First-principles data

formula & symmetry & system & functional & remark & result \\
\hline
CuMoO$_{4}$-III & - & Zn substitutional on Cu, 1/4 substitution & GAM & not the ground state & net spin moment of the cell 3 μB; largest spin moment on one atom 0.551 μB \\
CoN2O2I & Pnma & neutral N vacancy (site 2 of 2), 48-atom cell & rVV10 & - & net spin moment of the cell 1 μB; largest spin moment on one atom 0.732 μB \\
monoclinic Ca$_{4}$LuB$_{3}$O$_{10}$ & Cm & neutral vacancy on the B sublattice (site 2 of 2), 36 atoms per supercell & PBEsol & - & net spin moment of the cell 1 μB; largest spin moment on one atom 0.330 μB \\
orthorhombic Cd$_{6}$SSe$_{2}$Te$_{3}$ & C222 & Sb substitutional on Se, 1/4 substitution & r²SCAN & doubtful & net spin moment of the cell 0.184 μB; largest spin moment on one atom 0.059 μB \\
monoclinic In$_{2}$Ge$_{2}$O$_{7}$ & - & Ag substitutional on Ge, 1/6 substitution & PBEsol & - & net spin moment of the cell 1 μB; largest spin moment on one atom 0.356 μB \\
trigonal MgCd$_{4}$Zn$_{3}$S$_{8}$ & P3m1 & Sb substitutional on S (site 5 of 8), 1/24 substitution & WC & doubtful: the moment doesn't fit the electron count, so bands are partly filled on this k-mesh & net spin moment of the cell 0.750 μB; largest spin moment on one atom 0.331 μB \\
monoclinic Cs$_{2}$RbInI$_{4}$ & P2/m & S substitutional on I (next to 3 Cs, 1 In and 2 Rb), 1/16 substitution & r2SCAN+rVV10 & - & net spin moment of the cell 1 μB; largest spin moment on one atom 0.199 μB \\
orthorhombic Ca$_{2}$CoNiN$_{2}$ & Pmmm & neutral He at an interstitial site, 24 atoms per supercell & HSE06 & doubtful & net spin moment of the cell 4 μB; largest spin moment on one atom 1.947 μB \\
quartz-type GeO$_{2}$ & - & Fe substitutional on Ge, 1/9 substitution & SCAN & - & net spin moment of the cell 4 μB; largest spin moment on one atom 3.216 μB \\
monoclinic ordered Sn$_{0.25}$Ge$_{0.75}$O$_{2}$ & C2 & Bi substitutional on Ge (site 2 of 2), 1/6 substitution & r2SCAN+D3(BJ)-ATM & - & net spin moment of the cell 1 μB; largest spin moment on one atom 0.279 μB \\
ceria (CeO2) & Fm-3m & Si substituting for O, 1 in 32 & r²SCAN & - & net spin moment of the cell 4 μB; largest spin moment on one atom 0.349 μB \\
rhombohedral ordered MgSe$_{0.5}$Te$_{0.5}$ & R$\bar{3}$m & neutral native Mg interstitial, 52 atoms per supercell & AM05 & doubtful & net spin moment of the cell 0.000 μB \\
alpha-MoO$_{3}$ & Pnma & Pd substitutional on Mo, Pd doping level: 12.5% & optB86b-vdW & - & net spin moment of the cell 2.002 μB; largest spin moment on one atom 0.793 μB \\
tetragonal Mg$_{6}$CdZnS$_{8}$ & P4/mmm & neutral vacancy on the Mg sublattice (site 2 of 3), 32 atoms per supercell & PBEsol+U & doubtful: the moment doesn't fit the electron count, so bands are partly filled on this k-mesh & net spin moment of the cell 1.569 μB; largest spin moment on one atom 0.129 μB \\
orthorhombic ordered In$_{0.5}$Ga$_{0.5}$As & C222 & neutral antisite In on the As sublattice (site 2 of 2), 24 atoms per supercell & LAK & doubtful: the moment doesn't fit the electron count, so bands are partly filled on this k-mesh & net spin moment of the cell 0.666 μB; largest spin moment on one atom 0.116 μB \\
tetragonal Li$_{2}$TaNbO$_{6}$ & P4mm & Mo substitutional on Nb, 1/4 substitution & r²SCAN & - & net spin moment of the cell 1 μB \\